{"formula": "ordered GeS0.5Te0.5", "sg": "Cm", "case": "(010) surface plane, 6.0 Å thick layer", "xc": "HSE03", "remark": "doubtful: the cells may differ in a second way, such as a distortion that only some of them made, so their differences needn't come from the stated change", "calculated minimum direct band gap [eV]": 0.940}